Calculated properties

A neutral antimony-site vacancy (next to 1 Ga and 3 In) in monoclinic GaIn₄As₃Sb₂ (Cm) (supercell size: 30 atoms) was studied in DFT-HSE06, where its computed energy gap between occupied and unoccupied states equals 0.000 eV.
The (100) surface of Rb2CaCl2I2 (I4/mmm) (8.0 Å film) was studied in DFT-HSE06, where its computed Eg (direct) equals 4.399 eV.
Within DFT (LDA), the (001) face of tetragonal Pt₂Fe (I4/mmm) (5.7 Å thick film) is found to have an electron work function of 5.35 eV.
Within optB88-vdW, a neutral Sr vacancy in SrCaIr2Si2 (P4mm) (24-atom cell) is found to have a density of electronic states g(E) within roughly 0.4 eV on either side of the Fermi level of 0.488 states/eV per atom.
Within DFT (LDA), a neutral sulfur-site vacancy (site 1 of 3) in rhombohedral Zn₅CdS₃Se₃ (R3) (24-atom cell, μi = μi(pure element)) is found to have a formation energy of 4.06 eV.
A substitutional calcium impurity at the magnesium site in orthorhombic VMgO₃ (Cmcm) (1 in every 6 substituted) was studied in DFT-HSE06, where its computed widest band gap in the vicinity of the Fermi level equals 3.874 eV, its computed energy gap between occupied and unoccupied states equals 3.874 eV, its total magnetization of the cell equals 6 μB and its largest on-site spin moment equals 0.796 μB.
A substitutional chlorine impurity at the selenium site in 2H-NbSe₂ (1 in every 16 substituted) was studied in GFN1-xTB (tight binding) (remark: doubtful: the cells may differ in a second way, such as a distortion that only some of them made, so their differences needn't come from the stated change), where its density of electronic states g(E) within roughly 0.4 eV on either side of the Fermi level equals 1.016 states/eV per atom.
Within DFT-r2SCAN, the (100) face of tetragonal MgNaSb (P4/nmm) (11.5 Å thick film) is found to have an EA of 3.03 eV.
Within DFT-HSE06, the (010) face of monoclinic V₂Co₂O₇ (C2/m) (4.2 Å thick film) is found to have a computed E_gap of 3.49 eV.
Within DFT-r2SCAN, the neutral copper interstitial in orthorhombic ordered Sn₀.₃₇₅Ge₀.₂₅Si₀.₃₇₅ (Pmm2) (supercell size: 32 atoms) is found to have a largest displacement magnitude among host-lattice atoms of 0.046 Å.
Within DFT-HSE06, monoclinic Ga₅ZnAg₆ (C2/m) is found to have a computed E_gap of 0.00 eV.
The (112̄0) face of hexagonal Cu₃Ni₂Pt (P6̄m2) (5.2 Å thick film) was studied in DFT-PBEsol, where its density of electronic states g(E) within roughly 0.2 eV on either side of the Fermi level equals 1.055 states/eV per atom, its spin polarisation near the Fermi level equals -60.47 % and its largest on-site spin moment equals 0.558 μB.